NaLa₂CsTe₄ (sodium lanthanum cesium telluride) (P2/m); AM05 (remark: without LO-TO splitting); top zone-centre optical mode: 147 cm⁻¹
CdPbSn2Te4 (P2/m); DFT-r2SCAN (remark: without LO-TO splitting); top zone-centre optical mode: 116 cm⁻¹
Rb₂VI₃F (Immm); DFT-HSE06 (remark: without LO-TO splitting); top zone-centre optical mode: 278 cm⁻¹
Be₃CdTe₄ (beryllium cadmium telluride) (P4̄3m); PET-OMAD-S (machine-learned potential) (remark: without LO-TO splitting); top zone-centre optical mode: 473 cm⁻¹